We ran r²SCAN on MoMn3B4 (space group Pm) and found that its volume is 9.1 Å³/atom.